A Ga atom (neighbours O at 1.81, 1.83, 1.89 and 1.93 Å; H at 2.04 Å; nearest metal Zn at 3.13 Å; 2.04 Å from the defect) at interstitial H (charge 0; as H on metal; nearest metals Zn at 1.8 Å, Ga at 2.0 Å, Zn at 2.7 Å, In at 3.1 Å and Ga at 3.1 Å) in amorphous InGaZnO4 (cooled at 270 K/ps) was studied in LAK on r²SCAN geometries (remark: a learned potential made the glass; the structure isn't a minimum in HSE06; the isotropic part lacks core polarization; this form is never the stable one in HSE06), where its isotropic ⁶⁹Ga hyperfine coupling equals -142 MHz, its principal ⁶⁹Ga hyperfine value (smallest in size) equals -131 MHz, its principal ⁶⁹Ga hyperfine value (middle in size) equals -144 MHz and its principal ⁶⁹Ga hyperfine value (largest in size) equals -150 MHz.
Within LAK on r²SCAN geometries, a Ga atom (neighbours O at 1.82, 1.87 and 1.90 Å; nearest metal Ga at 3.11 Å; 1.67 Å from the defect) with the most spin in its sphere at an O vacancy (charge +1; the missing O was bonded to 1 In and 2 Ga; nearest metals Ga at 1.7 Å, In at 2.1 Å, Ga at 2.5 Å, In at 3.1 Å and Ga at 3.6 Å) in a-InGaO (In:Ga = 1:2) (remark: not checked against measurements; a learned potential made the glass; the isotropic part lacks core polarization; this form is never the stable one in HSE06) is found to have an isotropic ⁶⁹Ga hyperfine coupling of 1388 MHz, a principal ⁶⁹Ga hyperfine value (smallest in size) of 1326 MHz, a principal ⁶⁹Ga hyperfine value (middle in size) of 1328 MHz and a principal ⁶⁹Ga hyperfine value (largest in size) of 1510 MHz.
Within HSE06 on r²SCAN geometries, a Ga atom (neighbours O at 1.80, 1.86, 1.89, 1.90 and 2.17 Å; nearest metal Zn at 2.84 Å; 2.58 Å from the defect) at interstitial H (charge 0; as H on metal; nearest metals Zn at 1.8 Å, Ga at 2.6 Å, Ga at 2.7 Å, Ga at 2.9 Å and Zn at 3.1 Å) in amorphous In-Ga-Zn oxide (In:Ga:Zn = 2:3:1) (remark: a learned potential made the glass; this method's Ga and In couplings were 30 to 70% too small in two measured radicals; the isotropic part lacks core polarization; this form is never the stable one in HSE06) is found to have an isotropic ⁶⁹Ga hyperfine coupling of -27.4 MHz, a principal ⁶⁹Ga hyperfine value (smallest in size) of -26.7 MHz, a principal ⁶⁹Ga hyperfine value (middle in size) of -27.6 MHz and a principal ⁶⁹Ga hyperfine value (largest in size) of -27.9 MHz.
A Ga atom (neighbours O at 1.80, 1.88, 1.90 and 1.94 Å; nearest metal Ga at 2.84 Å; 2.12 Å from the defect) at an O vacancy (charge +1; the missing O was bonded to 3 Ga; nearest metals Ga at 1.7 Å, Ga at 2.1 Å, Ga at 2.4 Å, Ga at 2.6 Å and Ga at 3.3 Å) in a-Ga2O3 was studied in LAK on r²SCAN geometries (remark: not checked against measurements; a learned potential made the glass; the isotropic part lacks core polarization; this form is never the stable one in HSE06), where its isotropic ⁶⁹Ga hyperfine coupling equals 101 MHz, its principal ⁶⁹Ga hyperfine value (smallest in size) equals 85.0 MHz, its principal ⁶⁹Ga hyperfine value (middle in size) equals 86.0 MHz and its principal ⁶⁹Ga hyperfine value (largest in size) equals 134 MHz.
A Ga atom (neighbours O at 1.78, 1.84 and 1.87 Å; nearest metal In at 2.67 Å; 2.27 Å from the defect) at an O vacancy holding one H (charge 0; as H on metal; the missing O was bonded to 1 In and 2 Ga; nearest metals In at 1.9 Å, Ga at 2.0 Å, Ga at 2.3 Å, Ga at 3.2 Å and Ga at 3.6 Å) in a-InGaO (In:Ga = 1:5) was studied in HSE06 on r²SCAN geometries (remark: not checked against measurements; a learned potential made the glass; this method's Ga and In couplings were 30 to 70% too small in two measured radicals; the isotropic part lacks core polarization; this form is never the stable one in HSE06), where its isotropic ⁶⁹Ga hyperfine coupling equals 1122 MHz, its principal ⁶⁹Ga hyperfine value (smallest in size) equals 1058 MHz, its principal ⁶⁹Ga hyperfine value (middle in size) equals 1060 MHz and its principal ⁶⁹Ga hyperfine value (largest in size) equals 1249 MHz.
A Ga atom (neighbours O at 1.86, 1.87 and 1.87 Å; nearest metal Ga at 2.94 Å; 1.53 Å from the defect) with the most spin in its sphere at an O vacancy (charge +1; the missing O was bonded to 2 Ga and 1 Zn; nearest metals Ga at 1.5 Å, Zn at 2.3 Å, Ga at 2.4 Å, Ga at 3.0 Å and Zn at 3.5 Å) in a-GaZnO (Ga:Zn = 5:1) was studied in HSE06 on r²SCAN geometries (remark: not checked against measurements; a learned potential made the glass; this method's Ga and In couplings were 30 to 70% too small in two measured radicals; the isotropic part lacks core polarization; this form is never the stable one in HSE06), where its isotropic ⁶⁹Ga hyperfine coupling equals 2838 MHz, its principal ⁶⁹Ga hyperfine value (smallest in size) equals 2751 MHz, its principal ⁶⁹Ga hyperfine value (middle in size) equals 2752 MHz and its principal ⁶⁹Ga hyperfine value (largest in size) equals 3011 MHz.
Within LAK on r²SCAN geometries, a Ga atom (neighbours O at 1.83, 1.84 and 1.92 Å; nearest metal Ga at 2.95 Å; 1.56 Å from the defect) with the most spin in its sphere at an O vacancy (charge +1; the missing O was bonded to 2 Ga and 1 Zn; nearest metals Ga at 1.5 Å, Ga at 1.6 Å, Zn at 3.0 Å, Zn at 3.1 Å and Zn at 3.5 Å) in In-Ga-Zn oxide (amorphous, 1:3:6 metal atomic ratio) (remark: not checked against measurements; a learned potential made the glass; the isotropic part lacks core polarization; this form is never the stable one in HSE06) is found to have an isotropic ⁶⁹Ga hyperfine coupling of 1517 MHz, a principal ⁶⁹Ga hyperfine value (smallest in size) of 1455 MHz, a principal ⁶⁹Ga hyperfine value (middle in size) of 1457 MHz and a principal ⁶⁹Ga hyperfine value (largest in size) of 1638 MHz.
A Ga atom (neighbours O at 1.82, 1.84 and 1.86 Å; nearest metal Zn at 2.81 Å; 1.65 Å from the defect) with the most spin in its sphere at an O vacancy (charge +1; the missing O was bonded to 1 In, 1 Ga and 1 Zn; nearest metals Ga at 1.7 Å, In at 2.0 Å, Zn at 2.3 Å, In at 3.2 Å and Zn at 3.4 Å) in amorphous In-Ga-Zn oxide (In:Ga:Zn = 4:2:3) was studied in r²SCAN (remark: not checked against measurements; a learned potential made the glass; this method's Ga and In couplings were 30 to 70% too small in two measured radicals; the isotropic part lacks core polarization; this form is never the stable one in HSE06), where its isotropic ⁶⁹Ga hyperfine coupling equals 1078 MHz, its principal ⁶⁹Ga hyperfine value (smallest in size) equals 1016 MHz, its principal ⁶⁹Ga hyperfine value (middle in size) equals 1019 MHz and its principal ⁶⁹Ga hyperfine value (largest in size) equals 1200 MHz.
Within LAK on r²SCAN geometries, a Ga atom (neighbours O at 1.83, 1.83 and 1.92 Å; nearest metal Ga at 2.61 Å; 4.38 Å from the defect) with the most spin in its sphere at an O vacancy holding one H (charge 0; as H on metal; the missing O was bonded to 3 Ga; nearest metals Ga at 1.8 Å, Ga at 1.9 Å, Ga at 2.3 Å, Zn at 3.1 Å and Zn at 3.2 Å) in a-GaZnO (Ga:Zn = 1:1) (remark: not checked against measurements; a learned potential made the glass; the isotropic part lacks core polarization; this form is never the stable one in HSE06) is found to have an isotropic ⁶⁹Ga hyperfine coupling of 1660 MHz, a principal ⁶⁹Ga hyperfine value (smallest in size) of 1588 MHz, a principal ⁶⁹Ga hyperfine value (middle in size) of 1592 MHz and a principal ⁶⁹Ga hyperfine value (largest in size) of 1799 MHz.
Within r²SCAN, a Ga atom (neighbours O at 1.82, 1.87 and 1.91 Å; nearest metal Zn at 2.61 Å; 3.89 Å from the defect) with the most spin in its sphere at an O vacancy holding one H (charge 0; as H on metal; the missing O was bonded to 1 In, 1 Ga and 2 Zn; nearest metals Zn at 1.7 Å, Zn at 1.9 Å, Ga at 2.2 Å, In at 2.4 Å and Ga at 3.5 Å) in In-Ga-Zn oxide (amorphous, 1:4:1 metal atomic ratio) (remark: not checked against measurements; a learned potential made the glass; this method's Ga and In couplings were 30 to 70% too small in two measured radicals; the isotropic part lacks core polarization; this form is never the stable one in HSE06) is found to have an isotropic ⁶⁹Ga hyperfine coupling of 1718 MHz, a principal ⁶⁹Ga hyperfine value (smallest in size) of 1649 MHz, a principal ⁶⁹Ga hyperfine value (middle in size) of 1652 MHz and a principal ⁶⁹Ga hyperfine value (largest in size) of 1853 MHz.
A Ga atom (neighbours O at 1.87, 1.91 and 1.96 Å; nearest metal Ga at 2.89 Å; 1.64 Å from the defect) with the most spin in its sphere at an O vacancy holding one H (charge 0; as H on metal; the missing O was bonded to 3 In and 1 Ga; nearest metals Ga at 1.6 Å, In at 2.3 Å, In at 2.5 Å, In at 3.6 Å and Ga at 3.8 Å) in In-Ga-Zn oxide (amorphous, 3:1:1 metal atomic ratio) was studied in r²SCAN (remark: not checked against measurements; a learned potential made the glass; it may ionize in a larger cell; this method's Ga and In couplings were 30 to 70% too small in two measured radicals; the isotropic part lacks core polarization; this form is never the stable one in HSE06), where its isotropic ⁶⁹Ga hyperfine coupling equals 3467 MHz, its principal ⁶⁹Ga hyperfine value (smallest in size) equals 3412 MHz, its principal ⁶⁹Ga hyperfine value (middle in size) equals 3413 MHz and its principal ⁶⁹Ga hyperfine value (largest in size) equals 3577 MHz.
A Ga atom (neighbours O at 1.79, 1.86, 1.93 and 1.96 Å; nearest metal Ga at 3.11 Å; 3.97 Å from the defect) at an O vacancy holding one H (charge 0; as H on metal; the missing O was bonded to 2 Ga and 2 Zn; nearest metals Zn at 1.7 Å, Ga at 2.1 Å, Zn at 2.4 Å, Ga at 2.5 Å and Ga at 3.5 Å) in amorphous Ga-Zn oxide (Ga:Zn = 2:1) was studied in HSE06 on r²SCAN geometries (remark: not checked against measurements; a learned potential made the glass; this method's Ga and In couplings were 30 to 70% too small in two measured radicals; the isotropic part lacks core polarization; this form is never the stable one in HSE06), where its isotropic ⁶⁹Ga hyperfine coupling equals 89.0 MHz, its principal ⁶⁹Ga hyperfine value (smallest in size) equals 85.0 MHz, its principal ⁶⁹Ga hyperfine value (middle in size) equals 85.0 MHz and its principal ⁶⁹Ga hyperfine value (largest in size) equals 96.0 MHz.
A Ga atom (neighbours O at 1.77, 1.79 and 1.82 Å; nearest metal Ga at 3.04 Å; 2.17 Å from the defect) at an O vacancy (charge +1; the missing O was bonded to 2 Ga and 1 Zn; nearest metals Ga at 1.9 Å, Zn at 2.0 Å, Ga at 2.2 Å, Ga at 3.7 Å and Zn at 3.9 Å) in amorphous In-Ga-Zn oxide (In:Ga:Zn = 1:3:2) was studied in r²SCAN (remark: not checked against measurements; a learned potential made the glass; this method's Ga and In couplings were 30 to 70% too small in two measured radicals; the isotropic part lacks core polarization; this form is never the stable one in HSE06), where its isotropic ⁶⁹Ga hyperfine coupling equals 110 MHz, its principal ⁶⁹Ga hyperfine value (smallest in size) equals 95.0 MHz, its principal ⁶⁹Ga hyperfine value (middle in size) equals 98.0 MHz and its principal ⁶⁹Ga hyperfine value (largest in size) equals 136 MHz.
Within HSE06 on r²SCAN geometries, a Ga atom (neighbours O at 1.83, 1.84 and 1.88 Å; nearest metal In at 3.14 Å; 1.79 Å from the defect) with the most spin in its sphere at an O vacancy (charge +1; the missing O was bonded to 2 In and 1 Ga; nearest metals Ga at 1.8 Å, In at 2.1 Å, In at 2.7 Å, In at 2.9 Å and In at 3.7 Å) in a-InGaO (In:Ga = 3:1) (remark: not checked against measurements; a learned potential made the glass; this method's Ga and In couplings were 30 to 70% too small in two measured radicals; the isotropic part lacks core polarization; this form is never the stable one in HSE06) is found to have an isotropic ⁶⁹Ga hyperfine coupling of 1797 MHz, a principal ⁶⁹Ga hyperfine value (smallest in size) of 1727 MHz, a principal ⁶⁹Ga hyperfine value (middle in size) of 1729 MHz and a principal ⁶⁹Ga hyperfine value (largest in size) of 1934 MHz.
Within r²SCAN, a Ga atom (neighbours O at 1.79, 1.83 and 1.88 Å; nearest metal Zn at 3.03 Å; 1.58 Å from the defect) with the most spin in its sphere at an O vacancy (charge +1; the missing O was bonded to 1 Ga and 3 Zn; nearest metals Ga at 1.6 Å, Zn at 2.0 Å, Zn at 2.2 Å, Zn at 2.3 Å and Zn at 3.2 Å) in a-GaZnO (Ga:Zn = 1:2) (remark: not checked against measurements; a learned potential made the glass; this method's Ga and In couplings were 30 to 70% too small in two measured radicals; the isotropic part lacks core polarization; this form is never the stable one in HSE06) is found to have an isotropic ⁶⁹Ga hyperfine coupling of 1654 MHz, a principal ⁶⁹Ga hyperfine value (smallest in size) of 1582 MHz, a principal ⁶⁹Ga hyperfine value (middle in size) of 1584 MHz and a principal ⁶⁹Ga hyperfine value (largest in size) of 1797 MHz.
A Ga atom (neighbours O at 1.80, 1.84 and 1.85 Å; nearest metal Zn at 2.76 Å; 1.69 Å from the defect) with the most spin in its sphere at an O vacancy (charge +1; the missing O was bonded to 1 In, 1 Ga and 2 Zn; nearest metals Ga at 1.7 Å, Zn at 2.3 Å, In at 2.4 Å, Zn at 2.5 Å and Zn at 3.3 Å) in amorphous In-Ga-Zn oxide (In:Ga:Zn = 4:1:1) was studied in LAK on r²SCAN geometries (remark: not checked against measurements; a learned potential made the glass; it may ionize in a larger cell; the isotropic part lacks core polarization; this form is never the stable one in HSE06), where its isotropic ⁶⁹Ga hyperfine coupling equals 1332 MHz, its principal ⁶⁹Ga hyperfine value (smallest in size) equals 1272 MHz, its principal ⁶⁹Ga hyperfine value (middle in size) equals 1272 MHz and its principal ⁶⁹Ga hyperfine value (largest in size) equals 1453 MHz.